Computed values

Calculations on the reaction Si-C + HF → Si-F + H-C of one molecule with one Si-C bond in hydrogenated amorphous silicon carbonitride (SiCN:H) with 39% H (modelled as Si36N22C28H54) (at one 1.92 Å bond picked for a low transition state, with the attacked Si bonded to 2 N and 2 C, and the leaving C to 1 H and 3 Si at angles of 93°, 102° and 146° to the bond) with r2SCAN+rVV10 (remark: this method missed its lab check on reaction energies; the glass is a bond-switching model) yield a reaction free energy ΔG (T = 25 °C, p = 1 bar for each gas) of -1.23 eV, a reaction free energy ΔG (T = 400 °C, p = 1 bar for each gas) of -0.65 eV and a reaction free energy ΔG (T = 900 °C, p = 1 bar for each gas) of 0.11 eV.

Calculations on Ru(CO)(a) → Ru(a) + CO(a) on the (0001) face of ruthenium with r2SCAN+rVV10//rev-vdW-DF2 (remark: this method puts whole depositions too far uphill) yield a ΔE of reaction with adsorbates at infinite separation of -0.21 eV.

Calculations on V_Mo-V_Si divacancy in Mo5Si3 [I4/mcm] with r2SCAN (remark: not checked against measurements; a lower path may exist) yield an activation volume of migration in the basal plane of 2.7 Å3, a harmonic TST attempt frequency (Vineyard) for basal-plane hops of 15 THz and an absolute value of the imaginary vibrational frequency at the transition state for diffusion within the basal plane of 3.9 THz.

Calculations on HfO2 in the tetragonal P42/nmc phase with 6.25% yttrium and 6.25% niobium substitution on the cation sublattice (in-plane cell vectors of the polar phase's (001) plane scaled by -2% biaxial strain, own orientation of lowest energy, one special quasi-random Hf28Y2Nb2O64 cell) with r2SCAN+rVV10 (remark: the tetragonal cell is distorted, and is tetragonal only on average) yield a mean Born charge of yttrium of 3.98 e, a mean Born charge of hafnium of 5.24 e, a mean Born charge of niobium of 6.07 e and a mean Born charge of oxygen of -2.61 e.

Calculations on the O_i-As_Si associate in α-quartz SiO2 (charge -1, C1 symmetry, atom: the defect's O, with 1 Si and 1 As as neighbours) with PBEsol at r2SCAN's lattice yield a highest single-atom vibrational wavenumber in a 72-site cell with one k-point and all other atoms frozen of 687 cm⁻¹.

Calculations on an O atom (bonded to 2 Ga and 2 Zn at 1.87 to 2.26 Å) in low-density amorphous structure of InGaZnO4 at 5.53 grams per cubic centimetre (defect-free, melt-quenched sample 5) with r2SCAN (remark: such values missed their lab check; a learned potential made the glass) yield a C_Q(¹⁷O) of -3.60 MHz and an EFG asymmetry parameter η of 0.60.

With r2SCAN+rVV10, we obtain for Pd on Pt(111) in pseudomorphic registry a pseudomorphic strain of the layer relative to its own face-centred cubic (111) plane (positive when stretched) of 0.9 %.

With HSE06 on r2SCAN+rVV10 geometries, we obtain for rutile TiO2 with 1 Y for Ti and 1 P for Ti in 8 formula units (lowest arrangement found, stress-free, space group P1) (remark: not checked against measurements) a calculated energy band gap of 3.92 eV.

With rev-vdW-DF2 in Quantum ESPRESSO on VASP's geometries, we obtain for a bilayer of H-MoSTe (S-Mo-Te from the bottom) on WSe2 in AbA BcB stacking (site letters run upward, cations lowercase and anions uppercase, layers constrained to equal in-plane lattice constants) (remark: not checked against measurements; a Janus layer's step is sensitive to this code's pseudopotentials) a potential step ΔV (upper minus lower vacuum) of 1231.7 mV.

With HSE06-D3(BJ)//r2SCAN+rVV10, we obtain for the reaction H* → H(g) (desorption of a radical) at a surface Si atom on H-covered 3C-SiC(001)-2×1 (lateral cell area of 1.52 nm²) (remark: not checked against measurements) a ΔE_des of 3.78 eV.

With detailed balance with unit sticking on optB88-vdW//rev-vdW-DF2, we obtain for cyclo[CH2CH2CH2CH2CH2CH2] adsorbed on Al-terminated γ-TiAl(110) (remark: the same calculation in rev-vdW-DF2 missed its lab check on binding energies) a base-10 logarithm of the desorption rate constant in s⁻¹ at 200 °C of 10.4, a base-10 logarithm of the desorption rate constant in s⁻¹ at 300 °C of 11.1 and a base-10 logarithm of the desorption rate constant in s⁻¹ at 400 °C of 11.6.

Calculations on an O atom (bonded to 1 In and 3 Zn at 1.91 to 2.09 Å) in amorphous In-Zn mixed oxide with a molar In-to-Zn ratio of 1:2 (defect-free, melt-quenched sample 1) with r2SCAN (remark: such values missed their lab check; a learned potential made the glass) yield a C_Q(¹⁷O) of 1.85 MHz and an EFG asymmetry parameter η of 0.52.